crystal & system & method & remark & electronic free energy relative to AbA BaB stacking with 3×10¹³ holes per cm² [meV per unit cell] & electronic free energy relative to AbA BaB stacking with 1×10¹³ holes per cm² [meV per unit cell] & electronic free energy relative to AbA BaB stacking with 0.3×10¹³ holes per cm² [meV per unit cell] & electronic free energy relative to AbA BaB stacking with no carriers [meV per unit cell] & electronic free energy relative to AbA BaB stacking with 0.3×10¹³ electrons per cm² [meV per unit cell] & electronic free energy relative to AbA BaB stacking with 1×10¹³ electrons per cm² [meV per unit cell] \\
\hline
AbA-CbC-stacked antiparallel bilayer with WS$_{2}$ on top of MoS$_{2}$ & site letters run upward, anions uppercase, layers constrained to equal in-plane lattice constants, doped between two symmetric gate electrodes, Fermi statistics at 300 K, nuclei fixed & rev-vdW-DF2 & not checked against measurements & 18.04 & 17.97 & 17.91 & 17.87 & 17.89 & 18.00 \\